DFT results

Σ83 (735)[11-2] symmetric tilt grain boundary in CsCl-type IrAl
functional: LAK + Landauer transport
remark: the same calculation in r2SCAN missed its lab check on pure metals' clean boundaries; may not be converged
specific resistance: 11.3 fΩ m²
mean electron reflection probability: 76.2 %
conductance per area from the Landauer formula: 0.06723 ×10¹⁵ S/m²

the bcc Mo(110) / Y-terminated C15 Al2Y(111) junction, listed from the bottom up, matched at 23:6 surface cells, strained by up to 1.5%, each crystal's close-packed rows turned from the last one's by 9°
functional: LAK + Landauer transport
remark: the same calculation in r2SCAN missed its lab check on sharp joins of pure metals; an idealized interface
specific resistance: 2.31 fΩ m²
mean electron reflection probability for incidence from the lower Mo: 77.5 %
⟨R⟩ from the top Al2Y side: 38.6 %
conductance per area from the Landauer formula: 0.2515 ×10¹⁵ S/m²

bcc W(110) / Pd3Si-terminated Fe2P-type Pd2Si(0001) junction, listed from the bottom up, matched at 21:4 surface cells, strained by up to 1.9%, each crystal's close-packed rows turned from the last one's by 14°
functional: LAK + Landauer transport
remark: the same calculation in r2SCAN missed its lab check on sharp joins of pure metals; an idealized interface; may not be converged
specific resistance: 3.48 fΩ m²
mean electron reflection probability for incidence from the lower W: 73.0 %
⟨R⟩ from the top Pd2Si side: 60.6 %
conductance per area from the Landauer formula: 0.1921 ×10¹⁵ S/m²

O-decorated interface (2.8 O/nm²) between two (110)-oriented C11b WSi2 crystals, listed from the bottom up, close-packed rows parallel
functional: PBEsol + Landauer transport
remark: the same calculation in r2SCAN missed its lab check on sharp joins of pure metals; an idealized interface; sensitive to the cell, as the crystal has few channels; a lower structure may exist
specific resistance: 11.5 fΩ m²
mean electron reflection probability: 61.2 %
conductance per area from the Landauer formula: 0.05335 ×10¹⁵ S/m²

NiSi (013) twin boundary (MnP type)
functional: PBEsol + Landauer transport
remark: the same calculation in r2SCAN missed its lab check on pure metals' clean boundaries
specific resistance: 1.20 fΩ m²
mean electron reflection probability: 38.9 %
conductance per area from the Landauer formula: 0.3239 ×10¹⁵ S/m²

the asymmetric 35.4° grain boundary (1 -4 1)/(-11 -4 5) (Σ27) in CsCl-type NiAl
functional: LAK + Landauer transport
remark: the same calculation in r2SCAN missed its lab check on pure metals' clean boundaries
specific resistance: 0.742 fΩ m²
R̄ (incident from (1 -4 1) grain): 42.2 %
R̄ (incident from (-11 -4 5) grain): 43.7 %
conductance per area from the Landauer formula: 0.5789 ×10¹⁵ S/m²

bcc Mo(110) / 1 atomic plane of bcc Ta(110) / bcc Mo(110) junction, listed from the bottom up, strained by up to 3.1%, close-packed rows parallel
functional: r²SCAN + Landauer transport
remark: this method missed its lab check on sharp joins of pure metals; an idealized interface
specific resistance: 0.453 fΩ m²
mean electron reflection probability: 33.8 %
conductance per area from the Landauer formula: 0.7463 ×10¹⁵ S/m²

Al-rich antiphase boundary on (1 1 1) with displacement vector 1/2[1 0 0] in fluorite AuAl2
functional: PBEsol + Landauer transport
remark: the same calculation in r2SCAN missed its lab check on pure metals' clean boundaries
specific resistance: 0.573 fΩ m²
mean electron reflection probability: 30.3 %
conductance per area from the Landauer formula: 0.5293 ×10¹⁵ S/m²

Σ15 (5-12)[11-2] symmetric tilt grain boundary in L12 Al3Sc
functional: LAK + Landauer transport
remark: the same calculation in r2SCAN missed its lab check on pure metals' clean boundaries
specific resistance: 1.51 fΩ m²
mean electron reflection probability: 46.4 %
conductance per area from the Landauer formula: 0.3076 ×10¹⁵ S/m²

Σ15 (5-12)[11-2] symmetric tilt grain boundary in fcc Ag
functional: LAK + Landauer transport
remark: the same calculation in r2SCAN missed its lab check
specific resistance: 0.121 fΩ m²
mean electron reflection probability: 9.59 %
conductance per area from the Landauer formula: 0.7944 ×10¹⁵ S/m²

CsCl-type IrAl(110) / 4 atomic planes of hcp Ru(0001) / CsCl-type IrAl(110) junction, listed from the bottom up, matched at 5:10:5 surface cells, strained by up to 3.2%, close-packed rows parallel
functional: LAK + Landauer transport
remark: the same calculation in r2SCAN missed its lab check on sharp joins of pure metals; an idealized interface
specific resistance: 11.3 fΩ m²
mean electron reflection probability: 76.1 %
conductance per area from the Landauer formula: 0.06727 ×10¹⁵ S/m²

(21-33) twin boundary in hexagonal close-packed titanium
functional: PBEsol + Landauer transport
remark: the same calculation in r2SCAN missed its lab check; a lower structure may exist; may depend on the cell's size; its magnetic state is unsure
specific resistance: 2.24 fΩ m²
mean electron reflection probability: 59.1 %
conductance per area from the Landauer formula: 0.2640 ×10¹⁵ S/m²

(31-43) twin boundary in hexagonal close-packed hafnium
functional: LAK + Landauer transport
remark: the same calculation in r2SCAN missed its lab check; may depend on the cell's size
specific resistance: 3.72 fΩ m²
mean electron reflection probability: 65.5 %
conductance per area from the Landauer formula: 0.1760 ×10¹⁵ S/m²

the Σ5 (001) twist grain boundary in rock-salt ZrN
functional: LAK + Landauer transport
remark: the same calculation in r2SCAN missed its lab check on pure metals' clean boundaries
specific resistance: 1.26 fΩ m²
mean electron reflection probability: 57.1 %
conductance per area from the Landauer formula: 0.4531 ×10¹⁵ S/m²

Ir2Si-terminated MnP-type IrSi(101) / 2.4 O atoms per nm² / Ir2Si-terminated MnP-type IrSi(101) junction, listed from the bottom up, close-packed rows parallel, the two leads aligned
functional: LAK + Landauer transport
remark: the same calculation in r2SCAN missed its lab check on sharp joins of pure metals; an idealized interface; may not be converged
specific resistance: 7.75 fΩ m²
mean electron reflection probability: 64.6 %
conductance per area from the Landauer formula: 0.08338 ×10¹⁵ S/m²

the fcc Rh(111) / fcc Ir(111) junction, the lowest in energy of 3 small samples, listed from the bottom up, strained by up to 0.6%, close-packed rows parallel, with about 25% of the atoms exchanged at random between the two interfacial planes
functional: r²SCAN + Landauer transport
remark: this method missed its lab check on sharp joins of pure metals; the mixing is imposed, and needn't be stable; it has moments that may be an artifact
specific resistance: 0.0720 fΩ m²
mean electron reflection probability for incidence from the lower Rh: 18.8 %
mean electron reflectance for downward incidence from the upper Ir: 6.88 %
conductance per area from the Landauer formula: 1.782 ×10¹⁵ S/m²

Σ87 (11 -7 2)[11-2] symmetric tilt grain boundary in bcc W
functional: PBEsol with spin–orbit coupling + Landauer transport
remark: the same calculation in r2SCAN missed its lab check
specific resistance: 1.43 fΩ m²
mean electron reflection probability: 52.7 %
conductance per area from the Landauer formula: 0.3681 ×10¹⁵ S/m²

(203)[010] symmetric tilt grain boundary in C11b MoSi2
functional: r²SCAN + Landauer transport
remark: this method missed its lab check on pure metals' clean boundaries; sensitive to the cell, as the crystal has few channels; may not be converged
specific resistance: 15.5 fΩ m²
mean electron reflection probability: 67.2 %
conductance per area from the Landauer formula: 0.04342 ×10¹⁵ S/m²

Σ53 (6-41)[11-2] symmetric tilt grain boundary in rock-salt TiN
functional: PBEsol + Landauer transport
remark: the same calculation in r2SCAN missed its lab check on pure metals' clean boundaries
specific resistance: 0.980 fΩ m²
mean electron reflection probability: 55.2 %
conductance per area from the Landauer formula: 0.5631 ×10¹⁵ S/m²

asymmetric 8.2° tilt grain boundary about [0001], (1 -2 1 0)/(3 -8 5 0) in hcp Ru
functional: PBEsol + Landauer transport
remark: the same calculation in r2SCAN missed its lab check; a lower structure may exist
specific resistance: 0.276 fΩ m²
R̄ (incident from (1 -2 1 0) grain): 28.2 %
R̄ (incident from (3 -8 5 0) grain): 28.9 %
conductance per area from the Landauer formula: 1.034 ×10¹⁵ S/m²

junction of (111)-oriented fcc copper with (100)-oriented I4/mmm-phase Al4Ca, listed from the bottom up, matched at 26:3 surface cells, strained by up to 2%, each crystal's close-packed rows turned from the last one's by 8°
functional: PBEsol + Landauer transport
remark: the same calculation in r2SCAN missed its lab check on sharp joins of pure metals; an idealized interface
specific resistance: 2.18 fΩ m²
mean electron reflection probability for incidence from the lower Cu: 76.3 %
⟨R⟩ from the top Al4Ca side: 38.7 %
conductance per area from the Landauer formula: 0.2642 ×10¹⁵ S/m²

body-centred cubic Mo(001) / O / body-centred cubic Mo(001) stack with O at 15.1 × 10¹⁴ cm⁻², listed from the bottom up, close-packed rows parallel
functional: r²SCAN + Landauer transport
remark: this method missed its lab check on sharp joins of pure metals; an idealized interface; it has moments that may be an artifact; a lower structure may exist
specific resistance: 2.32 fΩ m²
mean electron reflection probability: 74.3 %
conductance per area from the Landauer formula: 0.3198 ×10¹⁵ S/m²

junction of two C11b WSi2(110) leads separated by 7 atomic planes of N-terminated NaCl-type TiN(111), listed from the bottom up, matched at 3:7:3 surface cells, strained by up to 1%, each crystal's close-packed rows turned from the last one's by 19° then 19°
functional: LAK + Landauer transport
remark: the same calculation in r2SCAN missed its lab check on sharp joins of pure metals; an idealized interface; sensitive to the cell, as the crystal has few channels
specific resistance: 12.1 fΩ m²
mean electron reflection probability: 61.0 %
conductance per area from the Landauer formula: 0.05054 ×10¹⁵ S/m²

Σ3 (33-1)/(1 1 13)[1-10] asymmetric tilt grain boundary in fcc Cu
functional: r²SCAN + Landauer transport
remark: this method missed its lab check
specific resistance: 0.114 fΩ m²
R̄ (incident from (33-1) grain): 13.2 %
R̄ (incident from (1 1 13) grain): 9.85 %
conductance per area from the Landauer formula: 1.005 ×10¹⁵ S/m²